DFT results

According to r2SCAN+U, the (101̄1) face of rhombohedral vanadium molybdenum oxide (V₂Mo₂O₁₁) (space group R3̄m, rhombohedral) has an E_vac − E_VBM of 8.69 eV.
At the r2SCAN+rVV10 level, the (001) face of triclinic scandium indium sulfide (ScInS₃) (space group P1̄, triclinic) shows an E_vac − E_VBM of 6.78 eV.
According to r2SCAN+rVV10, the (0001) face of rhombohedral lead bismuth telluride (Pb₃Bi₂Te₆) (space group R3̄m, rhombohedral) has an E_vac − E_VBM of 5.37 eV.
According to DFT (r2SCAN), the (110) face of orthorhombic yttrium gallium oxide (Y₃GaO₆) (space group Cmc2₁, orthorhombic) has an E_vac − E_VBM of 5.61 eV.
According to r2SCAN+rVV10, the (100) face of pyrite-type MgTe₂ has an E_vac − E_VBM of 5.29 eV.
At the DFT (r2SCAN) level, the (10-1) surface of Mg2NbN3 (space group C2/m) shows an E_vac − E_VBM of 4.51 eV.
According to DFT (r2SCAN), the (001) face of tetragonal rubidium calcium antimonide (RbCaSb) (space group P4/nmm, tetragonal) has an E_vac − E_VBM of 2.64 eV.
At the r2SCAN+rVV10 level, the (100) face of monoclinic SnC₆P₂H₁₈Cl₄ (space group P2₁/c, monoclinic) shows an E_vac − E_VBM of 6.43 eV.
At the r2SCAN+rVV10 level, the (0001) face of trigonal GaBiTeO₆ (space group P3̄1c, trigonal) shows an E_vac − E_VBM of 5.45 eV.
According to r2SCAN+rVV10, the (100) face of monoclinic NbTlOI₄ (space group C2, monoclinic) has an E_vac − E_VBM of 6.13 eV.
According to DFT (r2SCAN), the (112) face of tetragonal strontium samarium iron selenide (SrSm₂FeSe₅) (space group I4/mcm, tetragonal) (remark: 4f levels left out) has an E_vac − E_VBM of 4.97 eV.
According to DFT (r2SCAN), the (0001) face of hexagonal RbMgCO₃F (space group P6̄2m, hexagonal) has an E_vac − E_VBM of 5.20 eV.
According to DFT (r2SCAN), the (001) face of monoclinic sodium dysprosium oxide (NaDyO₂) (space group C2/c, monoclinic) (remark: 4f levels left out) has an E_vac − E_VBM of 4.40 eV.
According to r2SCAN+rVV10, the (001) face of orthorhombic C₃S₂ (space group Cmce, orthorhombic) has an E_vac − E_VBM of 6.05 eV.
At the DFT (r2SCAN) level, the (110) face of Nowotny–Juza ZnLiN shows an E_vac − E_VBM of 3.57 eV.
According to DFT (r2SCAN), the (112̄) face of monoclinic Ca₅Ge₂N₆ (space group C2/c, monoclinic) has an E_vac − E_VBM of 3.54 eV.
At the r2SCAN+rVV10 level, the (001) face of monoclinic Ba₃Si₂As₄ (space group C2/c, monoclinic) shows an E_vac − E_VBM of 3.92 eV.
At the DFT (r2SCAN) level, the (100) surface of MgBeSi2P4 (space group I-4) shows an E_vac − E_VBM of 5.02 eV.
At the r2SCAN+rVV10 level, the (130) face of orthorhombic barium yttrium copper telluride (BaYCuTe₃) (space group Cmcm, orthorhombic) shows an E_vac − E_VBM of 4.25 eV.
According to DFT (r2SCAN), the (012) face of monoclinic potassium gallium sulfide (K₃GaS₃) (space group P2₁/c, monoclinic) has an E_vac − E_VBM of 3.99 eV.
At the DFT (r2SCAN) level, the (110) surface of AgMg2AlSe4 (space group Pmn21) shows an E_vac − E_VBM of 6.07 eV.
According to r2SCAN+U, the (01-12) surface of MnSn(BO3)2 (space group R-3) has an E_vac − E_VBM of 7.00 eV.
According to DFT (r2SCAN), the (100) surface of Ca3Sn2O7 (space group Cmc21) has an E_vac − E_VBM of 4.89 eV.
According to r2SCAN+rVV10, the (0001) face of rhombohedral strontium bismuth selenide (Sr₃Bi₂Se₆) (space group R3̄m, rhombohedral) has an E_vac − E_VBM of 6.54 eV.
At the DFT (r2SCAN) level, the (001) face of tetragonal Hf₄CN₄ (space group I4/m, tetragonal) shows an E_vac − E_VBM of 3.50 eV.
According to r2SCAN+rVV10, the (21̄1̄2) face of trigonal SrSiTeO₆ (space group P312, trigonal) has an E_vac − E_VBM of 6.54 eV.
At the DFT (r2SCAN) level, the (100) face of thorite (ThSiO₄) shows an E_vac − E_VBM of 7.13 eV.
According to DFT (r2SCAN), the (110) surface of LiBiSi2O6 (space group C2/c) has an E_vac − E_VBM of 7.82 eV.
According to DFT (r2SCAN), the (110) surface of Cd2Ru2O7 (space group Fd-3m) has an E_vac − E_VBM of 5.88 eV.
According to DFT (r2SCAN), the (110) face of chalcopyrite AlLiTe₂ has an E_vac − E_VBM of 5.96 eV.
According to DFT (r2SCAN), the (210) face of tetragonal ordered Cd₀.₈Zn₀.₂Te (space group I4̄, tetragonal) has an E_vac − E_VBM of 5.50 eV.
At the DFT (r2SCAN) level, the (01-12) surface of CaSiF6 (space group R-3) shows an E_vac − E_VBM of 9.49 eV.